Within PET-MAD-S 1.6 (machine-learned potential), Hg3ZnSe2Te2 in Pm is found to have a formation energy of -0.32 eV/atom. Within PBEsol+D3, the (1 0 0) facet of AlGaInN3 in P21 (9.8 Å thick film) is found to have an electron affinity of 4.11 eV. Within DFT (PBEsol), the (11-20) surface of CaCuAlSb2 in P3m1 (6.6 Å film) is found to have a mean distance to the nearest neighbour of 2.687 Å, a distance between the film's outermost nuclei of 4.856 Å and a shortest distance between two atoms of 2.529 Å. The (10-10) surface of Cu2GaAlO4 in P-3m1 (5.0 Å film) was studied in DFT (PBEsol), where its ionization potential equals 5.02 eV. Within DFT (PBE), the (11-20) facet of AlScO3 in R3c (7.7 Å thick film) is found to have an ionization potential of 6.56 eV. CuPt-ordered Ga2PAs was studied in PBE+D3(BJ), where its highest zone-centre vibration of the computed cell equals 379.7 cm⁻¹. The (1 0 0) facet of CrGeTe2 in Pnnm (13.6 Å thick film) was studied in DFT (PBE), where its surface energy equals 0.30 J/m2. Within DFT (PBEsol), the (11-20) facet of trigonal NbLiO3 (7.7 Å thick film) is found to have an electron affinity of 4.28 eV. Experiment gives NbLiO3 (R3c) an electron affinity of 1.5 eV. The (110) surface of MoNi4 in I4/m (4.1 Å film) was studied in WC, where its density of states within about 0.2 eV of the Fermi level equals 1.428 states/eV per atom. ZrHfSiGeO8 in P2 was studied in DFT (LDA) (remark: doubtful), where its hole mass (harmonic mean over directions) equals 7.779 m_e. Within DFT (PBE), the (11-20) facet of TlYbSSe in R3m (4.2 Å thick film) (remark: doubtful) is found to have a density of states within about 0.2 eV of the Fermi level of 1.081 states/eV per atom. Within DFT (PBE), InAlMgS4 in Imma is found to have a mean electronic relative permittivity of 5.986. Al at the Si position (site 2 of 2) in GeSi5N8 in I-4 (Al doping level: 10%) was studied in DFT (PBEsol), where its net spin moment of the cell equals 0.999 μB and its largest spin moment on one atom equals 0.062 μB. Within DFT (PBEsol), Ga substituting for Al (site 1 of 2) in ScAlN2 in P-3m1 (1 in 12) is found to have a substitution energy of 2.30 eV. Pt2GeSi in Pmc21 was studied in DFT (PBEsol), where its density of states within about 0.2 eV of the Fermi level equals 0.244 states/eV per atom. Within r2SCAN+D4, a neutral Sb-on-La antisite in Ba2LaSbO6 in R-3 (40-atom cell, from the pure elements) is found to have a formation energy of 6.70 eV.